Calculated properties

We ran PBEsol+DMFT on Ni-site Al in Rh2PtNi in P4/mmm (1/8 substitution) and found that its largest long-lived d-shell local moment in the paramagnetic state is 0.366 μB and its largest instantaneous d-shell moment m_inst is 1.284 μB. We ran r2SCAN on the (11-20) surface of CaBi2O6 in P-31m (5.5 Å film) and found that its electron affinity χ is 6.3 eV. We ran r2SCAN on Sc2GeO2 in I4/mmm and found that its reflectance (589 nm) is 13.15 %, its RI at 589 nm is 0.990, its extinction coefficient at 589 nm is 0.774, its RI at 193 nm is 1.302 and its extinction coefficient at 193 nm is 1.252. When Cd-site Li in Rb2SrCdAs2 in P-4m2 (1/4 substitution) is calculated with r2SCAN, the ΔE_sub is 0.6 eV.